Formula & Symmetry & Case & Theory & Result \\
\hline
triclinic As1 F6 I3 & P$\bar{1}$, triclinic & - & r2SCAN+rVV10 & C44 3.5 GPa; C55 7.6 GPa; C66 12.1 GPa; C14 -0.7 GPa; C15 0.9 GPa; C16 5.1 GPa \\
monoclinic Au4 Ba2 Sr5 & C2/m, monoclinic & - & DFT (r2SCAN) & Ba 5p PDOS per atom integrated over occupied states 6.0; occupied Ba 5p band centre relative to E$_F$ -14.47 eV; Au 5d PDOS per atom integrated over occupied states 9.9; occupied Au 5d band centre relative to E$_F$ -4.68 eV \\
orthorhombic Eu1 O3 Se1 & Pnma, orthorhombic & 151Eu Mössbauer effect & DFT (r2SCAN) & Eu Mössbauer shift δ (w.r.t. EuF$_3$) -13.5 mm/s; quadrupole coupling eQV_zz at the Eu site -11.61 mm/s; V$_{zz}$(Eu) -9.24 ×10²¹ V/m²; europium electric field gradient (EFG) asymmetry parameter 0.26 \\
monoclinic Ag2 Au6 Mn1 & C2/m, monoclinic & - & DFT (r2SCAN) & bulk modulus 135 GPa \\
rhombohedral Hf1 O12 Tl2 U3 & R$\bar{3}$m, rhombohedral & - & r2SCAN shifted to the HSE06 gap & n$_{⊥c}$ (λ = 589 nm) 2.09; c-axis refractive index at 589 nm 2.10 \\
orthorhombic Eu1 Ga2 Ir1 & Cmcm, orthorhombic & - & DFT (r2SCAN) & ΔE$_f$ -0.7 eV/atom \\
rhombohedral Ba1 Br1 Te1 Tl1 & R$\bar{3}$m, rhombohedral & - & r2SCAN+rVV10 & electron effective mass m* 1.00 m_e \\
SrCuSn6 & P4/mmm & - & DFT (r2SCAN) & mean atoms-in-molecules (AIM) basin volume for Sr 23.2 Å^3; mean atoms-in-molecules (AIM) basin volume for Cu 16.2 Å^3; mean atoms-in-molecules (AIM) basin volume for Sn 31.2 Å^3 \\
triclinic Ag1 F8 Li1 Tl2 & P$\bar{1}$, triclinic & - & r2SCAN shifted to the HSE06 gap & RI at 589 nm (vibration direction 33° from a) 1.44; refractive index (589 nm, 47° from c) 1.71; index of refraction at 589 nm along a principal axis tilted 40° from b 1.81 \\
MgNiAl & Pnma & - & DFT (r2SCAN) & unscreened Drude plasma energy 5.75 eV; smallest principal Drude plasma energy ħω_p 5.16 eV; position of the lowest plasmon resonance 15.55 eV; plasmonic figure of merit −ε′/ε″ at 633 nm 0.56; absorptance averaged over the solar spectrum in the opaque limit 30 %; visible light transmittance of a 10 nm film 28 % \\
tetragonal hafnium diantimonide (HfSb$_2$) & P4/nmm, tetragonal & - & DFT (r2SCAN) & C11 141 GPa; C12 92.5 GPa; C13 45.5 GPa; C33 192 GPa; C44 20.8 GPa; C66 77.1 GPa \\
orthorhombic La2 Mg1 Zn2 & Cmmm, orthorhombic & - & DFT (r2SCAN) & elastic shear modulus 15.8 GPa; elastic modulus 41.6 GPa; Poisson's ratio (μ) 0.32; density 5.43 g/cm³; bulk modulus −V(∂P/∂V) 35.0 GPa; elastic anisotropy (universal index) 2.7 \\
triclinic C$_{16}$H$_{18}$OS & P$\bar{1}$, triclinic & - & r2SCAN+rVV10 & formation energy relative to the convex hull 144 meV per atom; cohesive energy per atom 4.85 eV/atom; density 1.33 g/cm³ \\
orthorhombic La2 Mn1 O2 Se2 & Cmc2$_1$, orthorhombic & - & DFT (r2SCAN) & La 5d PDOS per atom integrated over occupied states 1.3; barycentre of the filled part of the La 5d band referenced to the valence band edge E$_v$ -3.32 eV; La 4f PDOS per atom integrated over occupied states 0.2; barycentre of the filled part of the La 4f band referenced to the valence band edge E$_v$ -2.48 eV; Mn 3d PDOS per atom integrated over occupied states 5.3; barycentre of the filled part of the Mn 3d band referenced to the valence band edge E$_v$ -2.72 eV \\
tetragonal Al3 Pt4 Sn1 Sr2 & P$\bar{4}$m2, tetragonal & - & DFT (r2SCAN) & C$_{abs}$/V of a small sphere in water (400–700 nm) 29 μm²/μm³; C$_{abs}$/V of a small sphere in water (700–1350 nm) 4.8 μm²/μm³ \\
orthorhombic Cu1 Fe2 Pd6 & Fmmm, orthorhombic & - & DFT (r2SCAN) & C44 89.2 GPa; C55 64.0 GPa; C66 89.4 GPa \\
rhombohedral C3 Hf4 S1 & R$\bar{3}$m, rhombohedral & - & DFT (r2SCAN) & theoretical energy gap including spin-orbit interaction 0.00 eV \\
orthorhombic Br1 I2 K3 & Immm, orthorhombic & - & r2SCAN with spin–orbit coupling & SOC-induced valence-band spin splitting 0.00 meV; valence-band spin-splitting coefficient α 0.00 eV Å; conduction-electron spin splitting 0.00 meV; conduction-band spin-splitting coefficient α 0.00 eV Å \\
SrCu4P2 & P42/mnm & - & DFT (r2SCAN) & DOS at the Fermi level 0.19 per eV per atom \\
Fe4RhPd & F-43m & - & DFT (r2SCAN) & absorptive part of the interband relative permittivity at 3 eV 21; absorptive part of the interband relative permittivity at 5 eV 6.4 \\
orthorhombic As1 B2 Ni6 & Immm, orthorhombic & - & DFT (r2SCAN) & Ni 3d projected DOS at the Fermi level (states/eV per Ni atom) 0.59; B 2p projected DOS at the Fermi level (states/eV per B atom) 0.26; As 4s projected DOS at the Fermi level (states/eV per As atom) 0.053; As 4p projected DOS at the Fermi level (states/eV per As atom) 0.31 \\
orthorhombic La4 Sb5 Sr1 & Immm, orthorhombic & - & r2SCAN+rVV10 & ε′(633 nm) 5.7; imaginary relative permittivity (2nk) at 633 nm 7.2 \\
monoclinic N2 Zr5 & C2/c, monoclinic & - & DFT (r2SCAN) & C$_{abs}$/V of a small sphere in water (400–700 nm) 17 μm²/μm³; C$_{abs}$/V of a small sphere in water (700–1350 nm) 5.7 μm²/μm³ \\
orthorhombic Ge1 La6 Zn5 & Cmmm, orthorhombic & - & DFT (r2SCAN) & DOS at the Fermi level 0.93 per eV per atom \\